formula	space group	functional	energy offset between the first and second valence bands [eV]
RbNaThBr6	P-31c	r2SCAN+rVV10	0.00